DFT results

According to rev-vdW-DF2, AgIrPt4Al8 (P2/m, No. 10) has a ΔH_f of -0.83 eV per atom.
According to PBEsol, KLi2AcBi2 (P-3m1, No. 164) has a ΔH_f of -0.70 eV per atom.
According to r2SCAN+rVV10, WMo3S2Se6 (P3m1) has a ΔH_f of -0.78 eV per atom.
According to r2SCAN+D3(BJ), PdHBr6 (C2/m, No. 12) has a ΔH_f of -0.34 eV per atom.
According to r²SCAN, Cu2In3Si2 (C2/m, No. 12) has a ΔH_f of 0.24 eV per atom.
At the N12 level, Cd3Hg3S2Se4 (P3m1, No. 156) shows a ΔH_f of -0.33 eV per atom.
At the TM level, InZnVF6 (P312, No. 149) (spins ferromagnetic) (remark: doubtful: it includes the strain energy of another functional's geometry) shows a ΔH_f of -2.42 eV per atom.
At the PBEsol level, In5GaN2As4 (Cm, No. 8) shows a ΔH_f of 0.05 eV per atom.
At the MACE-MPA-0 (machine-learned potential) level, Ag2MnSiSSe3 (Cm) shows a ΔH_f of -0.36 eV per atom.
According to LDA, PdCo3 (P-6m2, No. 187) (remark: doubtful: it includes the strain energy of another functional's geometry) has a ΔH_f of 0.10 eV per atom.
At the PBEsol level, InGeSb (Cm) shows a ΔH_f of 0.08 eV per atom.
At the SevenNet-0 (machine-learned potential) level, SrPtSb (P6_3/mmc, No. 194) shows a ΔH_f of -0.96 eV per atom.